Simulation summary

At the DFT-HSE06 level, melilite-type Be2Ho2SiO7 (remark: 4f levels left out) shows a theoretical band gap of 6.90 eV.
According to r2SCAN+rVV10, the (110) surface of RbClO4 (Pnma) has a surface energy of 0.27 J/m2.
At the DFT-r2SCAN level, tetragonal ZnAgZr (I4mm) shows a shear modulus of 39 GPa and a Young's modulus of 104 GPa.
According to DFT-r2SCAN, the (110) face of tetragonal calcium titanium trioxide perovskite has a surface energy of 1.24 J/m2.
At the r2SCAN+D4 level, the (01-18) face of rhombohedral BiSmTe3 (R3m) shows a surface energy of 0.43 J/m2.
At the PBEsol+DMFT at 600 K with no U on the anions level, quadruple perovskite Al4Mn3YO12 shows a photon energy at which an insulator's absorption reaches 5 per μm by DMFT of 3.5 eV, an absorption coefficient at 633 nm by DMFT of 0.0 per μm, a reflectance at 633 nm by DMFT of 15 %, a gap of the paramagnet in DMFT's optics of 2.5 eV and a solar absorptance of an insulator's 200 nm film by DMFT of 6 %.
According to r2SCAN, of the electrons alone, at long wavelengths, monoclinic Ga3BN4 (Cm) has a birefringence of 0.047 and a refractive index of 2.322.
According to Boltzmann equation in r2SCAN, kesterite-type ZnCu2SiTe4 (temperature: 300) has a mean lattice thermal conductivity in r2SCAN at 300 K of 7.79 W/(m K), a lattice thermal conductivity in its worst direction at 300 K by the Boltzmann equation in r2SCAN of 7.69 W/(m K), a ratio of the best direction's lattice thermal conductivity to the worst's at 300 K by the Boltzmann equation in r2SCAN of 1.02, a mean width of the phonons, as a share of their frequency, at 300 K by the Boltzmann equation in r2SCAN of 1.13 % and a share of the lattice thermal conductivity that is tunnelling between modes at 300 K by the Boltzmann equation in r2SCAN of 1.04 %.
At the DFT-r2SCAN level, the (111) face of L12 Pd3V shows a work function of 4.70 eV.
At the r2SCAN+rVV10 level, orthorhombic C4H7AsO2S2 (P212121) shows a bulk modulus of 14 GPa.
According to r2SCAN+rVV10, the (012) face of monoclinic CuRhZr2 (P21/m) has a work function of 3.98 eV.
At the DFT-r2SCAN level, InZr2Se4 (P2/m) shows a magnetic moment of 0.00 μB/atom.
According to DFT-r2SCAN, the (110) face of tetragonal Al4FeMn3 (P4/mmm) has a surface energy of 1.74 J/m2.
According to DFT-r2SCAN, the (100) face of cubic ordered In0.75Al1.25O3 (Ia-3d) has a surface energy of 1.64 J/m2.
At the r2SCANh level, orthorhombic Cr2BaO6 (Cmcm) (remark: the magnetic order is undecided) shows a largest atomic moment of 0.84 μB, a magnetisation of 0.18 T and a lead of parallel spins over the best other order of 0.0 meV per magnetic atom.
At the r2SCAN+rVV10 level, α-sodium aluminum hexafluoride shows a density of 3.10 g/cm³, an energy above competing phases of -35 meV/atom and a cohesive energy of 4.68 eV/atom. As measured, it has a density of 3 g/cm³ (cryolite, specific gravity).
At the DFT-HSE06 level, orthorhombic CdMg2Se2S (Cmc21) shows a volume of 26.0 Å³/atom.
According to DFT-HSE06, tetragonal silicon(IV) sulfide (SiS2) (P42/mnm) has a theoretical least direct gap of 0.84 eV.
According to r2SCAN+rVV10, orthorhombic Ba3Li4As4 (Immm) has a bulk modulus of 41 GPa.
At the DFT-r2SCAN level, tetragonal CdAg2SiS4 (I-42m) shows a volume of 22.3 Å³/atom.
According to DFT-r2SCAN, rhombohedral Co8NbZr3 (R3m) has a volume of 13.7 Å³/atom.
According to DFT-r2SCAN, hexagonal Ga3Y5 (P63/mcm) has a magnetic moment of 0.11 μB/atom.
At the DFT-r2SCAN level, In2Ge2O7 (Fd-3m) shows a lattice thermal conductivity along a at 300 K by the Boltzmann equation in r2SCAN of 2.62 W/(m K), a lattice thermal conductivity along b at 300 K by the Boltzmann equation in r2SCAN of 2.62 W/(m K), a lattice thermal conductivity along c at 300 K by the Boltzmann equation in r2SCAN of 2.62 W/(m K), a free path beyond which half of the heat is carried at 300 K by the Boltzmann equation in r2SCAN of 6.6 nm, a mean lattice thermal conductivity with one isotope of each element at 300 K by the Boltzmann equation in r2SCAN of 2.63 W/(m K) and a share of the heat-carrying phonons' scattering that is by four-phonon collisions at 300 K by the Boltzmann equation in r2SCAN of 18.0 %.
According to DFT-r2SCAN, YMgTl (P63/mmc) has a bulk modulus of 57 GPa.
According to DFT-r2SCAN, tetragonal Gd4CaON4 (I4/m) has a magnetic moment of 2.80 μB/atom.
At the DFT-r2SCAN level, Hf3SnO8 (P1) (temperature: 300, grain: 1) shows a lattice thermal conductivity along c at 300 K by the Boltzmann equation in r2SCAN of 5.89 W/(m K).
At the DFT-r2SCAN level, the (101) face of CrB-type manganese monoboride shows a surface energy of 2.52 J/m2.
According to DFT-r2SCAN, the (111) face of cubic Al2Ni (Fm-3m) (no spin) has a surface energy of 1.53 J/m2.
At the r2SCAN+rVV10 level, hexagonal Ta4MnS8 (P63/mmc) shows a magnetic moment of 0.30 μB/atom.
At the r2SCAN+rVV10 level, monoclinic Bi2Mg (C2/m) shows a volume of 28.6 Å³/atom.
At the AMSET without the carriers' screening of phonons (r2SCAN's bands fitted to HSE06's, with spin-orbit coupling) level, monoclinic WAlO4 (C2/m) shows a share of polar phonons in the pure crystal's scattering of electrons at 900 K of 96 %, a ratio of the best axis's peak power factor with electrons at 900 K by AMSET to the worst axis's at that doping of 2.7, a peak power factor with electrons at 900 K by AMSET along the best axis of 4.4 μW/(cm K²), a conductivity with 10¹⁹ electrons per cm³ at 900 K by AMSET of 1 S/cm and a mobility with 10¹⁹ electrons per cm³ at 900 K by AMSET of 1 cm²/(V s).
At the r2SCAN with the coupling to phonons level, orthorhombic Hf3CSb (Cmcm) shows a Sommerfeld coefficient γ in r2SCAN of 6.24 mJ/(mol K²).